Computed values

Q: What does GGA-PBE give for a Cl_O center (site 2 of 7) in LaTa3O9 (lanthanum tantalum oxide) (space group C2/m, No. 12) (1 in every 18 substituted) (remark: doubtful: it includes the strain energy of another functional's geometry)?
A: The substitutional energy is 3.30 eV.

Task: estimate the r²SCAN result for a Zn_In center (site 2 of 3) in AsGaIn3P3 (space group Cm, No. 8) (1 in every 12 substituted).
Answer: substitutional energy 0.76 eV

Task: estimate the GGA-PBEsol result for a Bi_Sn center in barium hexafluorostannate (space group R-3, No. 148) (1 in every 4 substituted) (remark: doubtful).
Answer: substitutional energy 2.71 eV

Task: estimate the DFT-LDA result for Zn substituting for Al (site 3 of 3) in GaAl3B2N6 (space group Cm) (1 in 9) (remark: doubtful: it includes the strain energy of another functional's geometry).
Answer: substitutional energy 4.37 eV

Task: estimate the MACE-MPA-0 (machine-learned potential) result for a Rb-on-K substitution (10-fold site) in K$_4$HgP$_2$ (space group R-3m, #166) (1 of 16 replaced).
Answer: substitutional energy 0.13 eV

Q: What does r2SCAN+rVV10 give for a Br_Te center in Sb2Se2Te (space group R3m, No. 160) (biaxial ε_∥ = +2% on (0001), doping level 1/7) (remark: doubtful: it includes the strain energy of another functional's geometry)?
A: The substitutional energy is -0.29 eV.

Task: estimate the PET-OMAD-S (machine-learned potential) result for Sn substituting for Mg (next to 10 Mg and 2 Pb) in Mg5Pb (space group P-62m) (1 in 30).
Answer: substitutional energy -0.28 eV

Task: estimate the PET-MAD-S 1.6 (machine-learned potential) result for Cd substituting for Bi (3-fold site) in Bi2InGaO6 (space group R3) (1 in 6).
Answer: substitutional energy -0.20 eV